Computed values

transition-state theory on optB88-vdW//r2SCAN+rVV10 run on amorphous SiO2 with 4.1 OH per nm², reaction O-H* + SiMe3(NEt2) → O-SiMe3* + HNEt2 (SiMe3(NEt2) = (diethylamino)trimethylsilane), 1.45 nm² cell, gas at 10 Pa (remark: not checked against measurements; one patch of a glass that a learned potential made; the reference surface relaxed to a lower form; the slab has a lower form) finished: E_a,des of the gaseous product at 250 °C (Arrhenius) = 0.67 eV, log10[k_des(product) (s⁻¹)] at 250 °C = 10.2